DFT results

| Compound | Space group | Method | Result |
|---|---|---|---|
| orthorhombic PtRhYLa | No. 38 | DFT (r2SCAN) | interband imaginary permittivity ε″ at 3 eV 14; interband imaginary permittivity ε″ at 5 eV 7.9 |
| tetragonal BiZnPd14 | No. 123 | DFT (r2SCAN) | interband imaginary permittivity ε″ at 0.5 eV 117; interband imaginary permittivity ε″ at 0.75 eV 73; interband imaginary permittivity ε″ at 1 eV 52; interband imaginary permittivity ε″ at 1.25 eV 37; interband imaginary permittivity ε″ at 1.5 eV 29; interband imaginary permittivity ε″ at 2 eV 18 |
| trigonal In2CrTi3C2 | No. 156 | DFT (r2SCAN) | interband imaginary permittivity ε″ at 3 eV 14; interband imaginary permittivity ε″ at 5 eV 11 |
| hexagonal AlPd2Y | No. 194 | DFT (r2SCAN) | interband imaginary permittivity ε″ at 3 eV 9.4; interband imaginary permittivity ε″ at 5 eV 6.0 |
| tetragonal Au9PtPd2 | No. 123 | DFT (r2SCAN) | interband imaginary permittivity ε″ at 0.5 eV 6.1; interband imaginary permittivity ε″ at 0.75 eV 5.3; interband imaginary permittivity ε″ at 1 eV 15; interband imaginary permittivity ε″ at 1.25 eV 20; interband imaginary permittivity ε″ at 1.5 eV 19; interband imaginary permittivity ε″ at 2 eV 13 |
| tetragonal Pt5HfSb | No. 123 | DFT (r2SCAN) | interband imaginary permittivity ε″ at 0.5 eV 70; interband imaginary permittivity ε″ at 0.75 eV 46; interband imaginary permittivity ε″ at 1 eV 29; interband imaginary permittivity ε″ at 1.25 eV 24; interband imaginary permittivity ε″ at 1.5 eV 26; interband imaginary permittivity ε″ at 2 eV 29 |
| tetragonal PtRh4La2As3 | No. 115 | DFT (r2SCAN) | interband imaginary permittivity ε″ at 0.5 eV 66; interband imaginary permittivity ε″ at 0.75 eV 47; interband imaginary permittivity ε″ at 1 eV 30; interband imaginary permittivity ε″ at 1.25 eV 30; interband imaginary permittivity ε″ at 1.5 eV 23; interband imaginary permittivity ε″ at 2 eV 19 |
| rock-salt MnN | Fm-3m | DFT (r2SCAN) | interband imaginary permittivity ε″ at 0.5 eV 14; interband imaginary permittivity ε″ at 0.75 eV 16; interband imaginary permittivity ε″ at 1 eV 20; interband imaginary permittivity ε″ at 1.25 eV 19; interband imaginary permittivity ε″ at 1.5 eV 18; interband imaginary permittivity ε″ at 2 eV 9.1 |
| cubic Pt4YCa | No. 216 | DFT (r2SCAN) | interband imaginary permittivity ε″ at 3 eV 13; interband imaginary permittivity ε″ at 5 eV 5.5 |
| Lu2Au2In | P4/mbm | DFT (r2SCAN) | interband imaginary permittivity ε″ at 0.5 eV 62; interband imaginary permittivity ε″ at 0.75 eV 54; interband imaginary permittivity ε″ at 1 eV 44; interband imaginary permittivity ε″ at 1.25 eV 30; interband imaginary permittivity ε″ at 1.5 eV 23; interband imaginary permittivity ε″ at 2 eV 17 |
| hexagonal BiAgSr | No. 194 | r2SCAN+rVV10 | interband imaginary permittivity ε″ at 0.5 eV 6.2; interband imaginary permittivity ε″ at 0.75 eV 5.4; interband imaginary permittivity ε″ at 1 eV 6.5; interband imaginary permittivity ε″ at 1.25 eV 7.2; interband imaginary permittivity ε″ at 1.5 eV 6.5; interband imaginary permittivity ε″ at 2 eV 12 |
| hexagonal Ga4ScSr | No. 191 | DFT (r2SCAN) | interband imaginary permittivity ε″ at 3 eV 13; interband imaginary permittivity ε″ at 5 eV 7.9 |